Calculated properties

formula & system & functional & remark & result \\
\hline
an O vacancy with added H near the interface of amorphous Al2O3 on amorphous InGaZn4O7 & 2.2 Å into the amorphous InGaZn4O7 from interface 1 & TASK & one site in one model; a metastable level in HSE06; the passivant doesn't stay bonded at the defect; includes a wider rearrangement of the stack; its depth differs with its charge; the same calculation in HSE06 missed its lab check & transition level above valence band of amorphous InGaZn4O7 (+3/+2) 1.14 eV \\
beta-silicon nitride & point defect As_Si, spin-polarized, total moment 1 μB at charge state -2 and 0 μB at charge state -3 & HSE06 & it has rearranged away from the named sites; one charge is never the lowest (negative U); such values missed their lab check & emission width at 0 K (hole capture at charge -3) 0.57 eV \\
gas-phase DI channel e⁻ + OsCl₄ → 2e⁻ + OsCl₃⁺ + Cl & - & CCSD(T)//ωB97X-D3(BJ) & not checked against measurements; a ground state's spin is unsure & thermochemical threshold energy at 0 K 11.54 eV \\
gas-phase dissociative ionization e⁻ + 1-C4H8 → CH3CH2CHCH⁺ (rearranged) + H + 2 e⁻ & parent molecule: 1-butene & B2GP-PLYP-D3(BJ)//ωB97X-D3(BJ) & this method's mean absolute error is over its lab check's limit & thermochemical threshold energy at 0 K 11.78 eV \\
ZrO₂ (polar orthorhombic, No. 29) doped with Sc and Ta on 12.5% and 12.5% of the cation sites respectively & zero stress, single Zr₂₄Sc₄Ta₄O₆₄ SQS, single domain, axis 1 ∥ long axis, axis 3 ∥ P (fluorite reference) & PBEsol & not checked against measurements & piezoelectric constant d33 -2.3 pm/V; piezoelectric constant d31 -3.8 pm/V; piezoelectric constant d32 -2.8 pm/V; piezoelectric constant d15 -4.1 pm/V; piezoelectric constant d24 9.3 pm/V; piezoelectric constant d33,f of a clamped film (along c) -4.30 pm/V \\
AlH(CH₂CHCH₂)* → AlH* + CH₂CHCH₂* on Al/Rh-terminated RhAl(110) & - & RPBE//rev-vdW-DF2 & - & activation barrier from the adsorbed reactant 1.43 eV \\
clean amorphous InGaZnO₄ surface & F atom (in ClF2; bonded to Cl) of reacted ClF3 (split into ClF2 (on In and O) and F (on Zn)), coverage = 0.86/nm2 & HSE06 ΔSCF on r²SCAN+rVV10 geometries & not checked against measurements; one small patch, and a learned potential made the glass; other products may be lower; less sure, as electrons probably drifted into a level that the hole pulls down & core-level F 1s binding-energy shift (relative to F bonded to Cl in gaseous ClF3, the mean over its unlike such atoms) -0.79 eV \\
gas-phase reaction [AlMe2(OMe)]2 → 2 AlMe2(OMe) & - & a collision-limit estimate on CCSD(T)//PBE0-D3(BJ) & not checked against measurements & log10 of an upper bound on the high-pressure rate constant in s⁻¹ (200 °C) -7.1; log10 of an upper bound on the high-pressure rate constant in s⁻¹ (300 °C) -2.4; log10 of an upper bound on the high-pressure rate constant in s⁻¹ (400 °C) 0.9 \\
NH2 adsorbed on bare bixbyite In2O3(111) & coverage 0.56 per nm², intact & r²SCAN+rVV10 & a self-trapped state could be lower; the gap nearly closes, so it's sensitive to the cell and method; a bond of the surface opens & shortest bond from adsorbate N to surface In 2.26 Å; shortest bond from adsorbate N to surface O 1.43 Å; largest change in N-H bond length on adsorption -0.007 Å \\
CH₂CC(ads) on CN-precovered Ru(0001) with a CN areal density of 3.9 × 10^14 cm⁻² & surface cell area 1.02 nm² & rev-vdW-DF2 & this method missed its lab check on clean surfaces; the layer rearranges into a higher form than its reference, and a lower one may exist & formation energy (against CH4(g) and H2(g)) 3.43 eV; change in adsorption energy from the clean surface (positive if weaker) 0.44 eV \\
MoF₅* → MoF₄* + F* on Mo(111) & - & optB88-vdW//rev-vdW-DF2 & the same calculation in rev-vdW-DF2 missed its lab check; it probably has a faster way to split; no saddle, as the path falls straight to the products; a reactant or product has no intact minimum; further bonds break past the saddle & energy of the proposed path's top above the adsorbed reactant 0.12 eV; energy of the proposed path's top relative to the gas-phase reactant -4.88 eV \\
amorphous In-Ga-O with In:Ga = 2:1 & In atom (neighbours O at 2.06, 2.10, 2.13, 2.19 and 2.33 Å; nearest metal Ga at 3.03 Å; 4.63 Å from the defect) at an O vacancy (charge +1; the missing O was bonded to 1 In and 2 Ga; nearest metals Ga at 2.0 Å, In at 2.1 Å, Ga at 2.6 Å, Ga at 2.9 Å and In at 3.6 Å) & LAK on r²SCAN geometries & not checked against measurements; a learned potential made the glass; the structure isn't a minimum in HSE06; it may ionize in a larger cell; the isotropic part lacks core polarization; this form is never the stable one in HSE06 & isotropic ¹¹⁵In hyperfine coupling 169 MHz; principal ¹¹⁵In hyperfine value (smallest in size) 167 MHz; principal ¹¹⁵In hyperfine value (middle in size) 168 MHz; principal ¹¹⁵In hyperfine value (largest in size) 172 MHz \\